{"formula": "ZrNiSi", "sg": "No. 129", "case": "platinum-on-nickel substitution (Pt_Ni), 1 in 8", "xc": "SOGGA", "D(E) averaged from about 0.4 eV below to about 0.4 eV above E_F [states/eV per atom]": 0.586}
{"formula": "LaAuGa₅", "sg": "No. 123", "case": "neutral lanthanum-on-gallium antisite (La_Ga) (12-fold site), 28-atom cell", "xc": "r²SCAN", "D(E) averaged from about 0.4 eV below to about 0.4 eV above E_F [states/eV per atom]": 0.372}
{"formula": "Zr5Sn4", "sg": "P63/mcm", "case": "Hf substituting for Zr (7-fold site), 1 in 20", "xc": "AM05", "D(E) averaged from about 0.4 eV below to about 0.4 eV above E_F [states/eV per atom]": 0.606}
{"formula": "Ta₂Co", "sg": "No. 140", "case": "iridium-on-cobalt substitution (Ir_Co), 1 in 8", "xc": "MN15-L", "D(E) averaged from about 0.4 eV below to about 0.4 eV above E_F [states/eV per atom]": 0.859}
{"formula": "GaAl2N2As", "sg": "P1", "case": "neutral Al vacancy (next to 1 N), 24-atom cell", "xc": "PBEsol", "D(E) averaged from about 0.4 eV below to about 0.4 eV above E_F [states/eV per atom]": 0.175}
{"formula": "HfZr5In6", "sg": "Immm", "xc": "PBEsol", "D(E) averaged from about 0.4 eV below to about 0.4 eV above E_F [states/eV per atom]": 0.671, "Hill shear modulus [GPa]": 54.07, "Young's modulus (Voigt–Reuss–Hill average) [GPa]": 138.4, "Poisson's ratio (Voigt–Reuss–Hill average)": 0.280, "longitudinal wave speed c_L in a polycrystal [km s⁻¹]": 4.524, "aggregate shear-wave velocity V_S [km s⁻¹]": 2.500}
{"formula": "ScNbRuRh", "sg": "F-43m", "case": "neutral Sc-on-Rh antisite, 32-atom cell", "xc": "HSE06", "D(E) averaged from about 0.4 eV below to about 0.4 eV above E_F [states/eV per atom]": 0.676}
{"formula": "CaMg₄Ir", "sg": "No. 51", "case": "neutral iridium-on-magnesium antisite (Ir_Mg) (site 1 of 3), 24-atom cell", "xc": "mBEEF", "D(E) averaged from about 0.4 eV below to about 0.4 eV above E_F [states/eV per atom]": 0.520}
{"formula": "ScRhCuAl", "sg": "No. 216", "xc": "r²SCAN", "D(E) averaged from about 0.4 eV below to about 0.4 eV above E_F [states/eV per atom]": 0.517}
{"formula": "Sr₂Cu₃InSn₄", "sg": "No. 115", "case": "zinc-on-copper substitution (Zn_Cu) (5-fold site), 1 in 12", "xc": "PBEsol+D3(BJ)", "D(E) averaged from about 0.4 eV below to about 0.4 eV above E_F [states/eV per atom]": 0.316}
{"formula": "YNiP", "sg": "P63/mmc", "case": "Fe substituting for Ni, 1 in 12", "xc": "HSE06", "D(E) averaged from about 0.4 eV below to about 0.4 eV above E_F [states/eV per atom]": 0.324, "DOS spin polarization near E_F [%]": -13.11, "total spin moment m_s of the cell [μB]": 2.041, "largest local magnetic moment (spin contribution) [μB]": 2.970}
{"formula": "ordered TiTa₀.₇₅Nb₀.₂₅C₂", "sg": "No. 2", "case": "silicon-on-carbon substitution (Si_C) (site 4 of 4), 1 in 16", "xc": "HSE06", "D(E) averaged from about 0.4 eV below to about 0.4 eV above E_F [states/eV per atom]": 0.257}
{"formula": "body-centered cubic Au", "xc": "BEEF-vdW", "D(E) averaged from about 0.4 eV below to about 0.4 eV above E_F [states/eV per atom]": 0.279}
{"formula": "NiTe", "sg": "No. 160", "case": "sulfur-on-tellurium substitution (S_Te), 1 in 15", "xc": "r²SCAN", "D(E) averaged from about 0.4 eV below to about 0.4 eV above E_F [states/eV per atom]": 0.524}
{"formula": "GeSi₅C₅Sn", "sg": "No. 6", "case": "bismuth-on-tin substitution (Bi_Sn), 1 in 4", "xc": "HISS", "D(E) averaged from about 0.4 eV below to about 0.4 eV above E_F [states/eV per atom]": 0.071}
{"formula": "Sc₃Co₂Ga", "sg": "No. 123", "case": "neutral scandium vacancy (V_Sc) (13-fold site), 24-atom cell", "xc": "HSE06", "D(E) averaged from about 0.4 eV below to about 0.4 eV above E_F [states/eV per atom]": 0.337, "DOS spin polarization near E_F [%]": 30.02, "largest local magnetic moment (spin contribution) [μB]": 1.487}
{"formula": "IrNi₃B₂", "sg": "No. 12", "xc": "HSE06", "D(E) averaged from about 0.4 eV below to about 0.4 eV above E_F [states/eV per atom]": 0.412}
{"formula": "Sc₂CuAuGa₂", "sg": "No. 26", "xc": "PBEsol", "D(E) averaged from about 0.4 eV below to about 0.4 eV above E_F [states/eV per atom]": 0.556, "mixing enthalpy with respect to Pnma ScCuGa and Pnma ScAuGa [meV/atom]": 1.872}
{"formula": "Ta₂AlC MAX phase", "case": "iron-on-aluminum substitution (Fe_Al), 1 in 8", "xc": "r²SCAN", "D(E) averaged from about 0.4 eV below to about 0.4 eV above E_F [states/eV per atom]": 0.324, "DOS spin polarization near E_F [%]": -3.31, "largest local magnetic moment (spin contribution) [μB]": 3.157}
{"formula": "Ta3B4", "sg": "Immm", "case": "In substituting for Ta (7-fold site), 16.7% In", "xc": "r²SCAN", "D(E) averaged from about 0.4 eV below to about 0.4 eV above E_F [states/eV per atom]": 0.217}
{"formula": "Mg₃Y₃IrAgCu", "sg": "No. 143", "xc": "HISS", "D(E) averaged from about 0.4 eV below to about 0.4 eV above E_F [states/eV per atom]": 0.618}
{"formula": "La₆PtSe₃S₂", "sg": "No. 2", "xc": "r²SCAN", "D(E) averaged from about 0.4 eV below to about 0.4 eV above E_F [states/eV per atom]": 0.588}
{"formula": "MgAu₅Bi", "sg": "No. 123", "case": "neutral gold vacancy (V_Au) (10-fold site), 28-atom cell", "xc": "r²SCAN", "D(E) averaged from about 0.4 eV below to about 0.4 eV above E_F [states/eV per atom]": 0.366}
{"formula": "SnZnTe2", "sg": "Pmmn", "xc": "LDA", "remark": "doubtful", "D(E) averaged from about 0.4 eV below to about 0.4 eV above E_F [states/eV per atom]": 0.134}